DFT results

According to DFT-r2SCAN, wurtzite ZnO with Mg on 33.3% of the cation sites ((0001) film at +3% biaxial strain, one quasi-random Zn32Mg16O48 cell) (remark: not checked against measurements) has a v_L along c at constant D of 6.10 km s⁻¹. According to DFT-HSE06, wurtzite-type Zn0.67Mg0.33O containing 4.17 at.% substitutional sulfur on an anion basis (σ = 0, single SQS configuration, Zn32Mg16O46S2) (remark: not checked against measurements) has a v_L along c at constant D of 6.78 km s⁻¹.